We ran r²SCAN+rVV10 with HSE06 band edges on oxygen replacing iodine in PbIBr (lead bromide iodide) in No. 62 (growth conditions giving the lowest defect formation energy) (remark: further charges may be stable) and found that its formation energy with Fermi level at valence band top (charge 0) is 2.70 eV and its formation energy with Fermi level at valence band top (charge -1) is 3.42 eV.

When the (010) surface of Na3GeTe3 in P21/c (ending in Na over Te, from the bulk band edges) is calculated with HSE, the electron affinity is 2.5 eV.

When the (001) facet of AuYCaTe₃ in No. 11 (terminated by 2 Te, with Y beneath) is calculated with r²SCAN+rVV10, the outer atoms move out from slab middle (Te) is 0.09 Å.

We ran r²SCAN on the (011̄2) facet of IrCoCa₃O₆ in No. 167 (O-terminated, with Ca beneath and, on the other side, O-terminated, with CaCo beneath) and found that its mean surface energy is 1.16 J/m² and its mean tensile surface stress averaged over directions is 1.2 N/m.